Simulation summary

compound  space group  system  method  remark  result
sapphire (Al2O3)  -  defect pair of a carbon-on-aluminum substitution and a zinc-on-aluminum substitution (C_{Al}–Zn_{Al}), charge +3, spin 3/2, about C3 symmetry, nucleus: Al with 6 O at 1.81 to 1.98 Å, 1.94 Å from the atom with the most spin, mean of 3 alike  HSE06  a state with opposed spins is lower; the ground state is unsure; the isotropic part lacks core polarization  isotropic ²⁷Al HFCC -6.20 MHz; b(²⁷Al) = (A∥ − A_iso)/2 0.50 MHz
CNH* dissociation into NH* and C* on the Al/Ru-terminated RuAl(110) surface  -  -  optB88-vdW//rev-vdW-DF2  the same calculation in rev-vdW-DF2 missed its lab check  activation barrier relative to the adsorbed reactant 0.97 eV
c-In2O3  -  sodium-on-indium substitution (Na_{In}), In(C2) site, q = -2  r2SCAN  -  nearest-neighbor Na–O distance (2 O atoms) 2.25 Å; stretching force constant between sodium and each of its 2 nearest oxygen atoms 2.3 eV/Å²; Na–O distance (3rd to 4th nearest O atoms) 2.37 Å; radial force constant per pair for the 3rd to 4th shortest Na–O distances 0.8 eV/Å²; d(Na–O) for the 5th–6th nearest O atoms 2.40 Å; radial spring constant between sodium and the 5th to 6th closest oxygen atoms 0.5 eV/Å²
a-InZnO (In:Zn = 2:1)  -  O atom (bonded to 4 In; 2.90 Å from the defect) at an O vacancy holding two H (charge 0; as two H on metals; the missing O was bonded to 2 In and 2 Zn; nearest metals Zn at 2.1 Å, In at 2.3 Å, In at 2.5 Å, In at 3.0 Å and Zn at 3.3 Å)  LAK on r2SCAN geometries  such values missed their lab check; a learned potential made the glass; includes a lasting rearrangement of the glass  NQCC C_Q for ¹⁷O -2.45 MHz
Cu2Al3  P-3m1, #164  defect pair of an oxygen interstitial and a missing aluminum atom (O_{i}–v_{Al}), one Al removed from the 2d site  RPBE  not checked against measurements; a lower pair with a displaced host atom isn't counted; only metastable, as the same atoms are lower as a pair  formation energy relative to the most stable O site in the extreme Cu-rich limit, where a native defect has zero formation energy 1.03 eV; formation energy relative to the most stable O site in the extreme Al-rich limit, where a native defect has zero formation energy 1.53 eV; ΔEf relative to the most stable O site (midpoint chemical potentials) 1.26 eV
hydroxylated (-111) surface of monoclinic HfO2 with 2.3 terminal OH/nm² and 2.3 bridging OH/nm²  -  band of the bend of OH bonded to two Hf (mixed with the Hf-O stretch of OH bonded to two Hf; the lower in wavenumber of 2 such; one mode per cell) at the reacting site before the step O-HfCl3* + H2O → O-HfCl2(OH)* + HCl (earlier: HfCl4 binds at O-H and loses Cl as HCl), computational cell 1.3 nm² in area  r2SCAN+rVV10  -  band composition (share of the assigned motion) 62 %
bare β-Ga2O3(010)  -  surface O atom (bonded to 4 Ga; 1.6 Å below the adsorbate-free surface's top heavy atom) beside reacted H2S (split into SH (on Ga) and H (on O)), coverage 0.73 per nm²  r2SCAN+rVV10  the surface is metastable, as it has a lower form; other products may be lower  shortest O–Ga bond 1.92 Å; maximum bond distance r_max(O–Ga) 2.12 Å
anatase TiO2 (I41/amd) with F on 1.56% of the O sites (9.1×10²⁰ cm⁻³)  -  periodic array of neutral dopants, at the undoped r2SCAN lattice, no spin-orbit coupling  r2SCAN  not checked against measurements  free electrons per dopant 1